DFT results

Crystal & Symmetry & Functional & Remark & ΔE$_f$ [eV atom⁻¹] \\
\hline
B$_3$PAsSb & P3m1, trigonal & revTPSS & doubtful: it includes the strain energy of another functional's geometry & 0.11 \\